## tetragonal Ba2Au4AgGa3 (P-4m2), Ge substitutional on Ga (Ge_Ga) (4-fold site), 1 in 12
r²SCAN results
cell length a: 4.748 Å
c lattice constant: 10.33 Å
⟨d⟩ from the doped site to its 4 NNs: 2.739 Å
lattice volume change on a per-atom basis: -0.137 %

## monoclinic MgLa2TiO6 (C2/m), N substitutional on O (N_O) (5-fold site), 1 in 18
r²SCAN results
cell length a: 9.652 Å
unit-cell parameter b: 5.531 Å
c lattice constant: 5.598 Å
⟨d⟩ from the doped site to its 2 NNs: 2.074 Å
lattice volume change on a per-atom basis: 0.738 %

## rhombohedral ordered ScAs0.5Sb0.5 (R-3m)
r²SCAN results
cell length a: 4.000 Å
c lattice constant: 19.88 Å

## 1T-TiS2, Pd substitutional on Ti (Pd_Ti), 1 in 9
r²SCAN+rVV10 results
cell length a: 3.407 Å
c lattice constant: 5.757 Å
⟨d⟩ from the doped site to its 6 NNs: 2.411 Å
lattice volume change on a per-atom basis: 0.111 %

## monoclinic Ag2Ga2SSe3 (C2), In substitutional on Ga (In_Ga), 1 in 8
r²SCAN results
cell length a: 12.39 Å
unit-cell parameter b: 6.033 Å
c lattice constant: 5.894 Å
⟨d⟩ from the doped site to its 4 NNs: 2.561 Å
lattice volume change on a per-atom basis: 1.450 %

## Y2MnAuC (P4/mmm), N substituting for C, 1 in 6
r²SCAN results
cell length a: 4.943 Å
c lattice constant: 3.892 Å
⟨d⟩ from the doped site to its 2 NNs: 1.947 Å
lattice volume change on a per-atom basis: -0.629 %

## rhombohedral Mg3Rh3In (R-3m), Co substitutional on Rh (Co_Rh), 8.33% Co
r²SCAN results
cell length a: 8.786 Å
c lattice constant: 5.354 Å
⟨d⟩ from the doped site to its 8 NNs: 2.669 Å
lattice volume change on a per-atom basis: -0.669 %

## cubic Mn3ZnC (Pm-3m), P substitutional on C (P_C), 14.3% P
GGA-PBEsol results
cell length a: 3.831 Å
⟨d⟩ from the doped site to its 6 NNs: 2.106 Å
lattice volume change on a per-atom basis: 3.912 %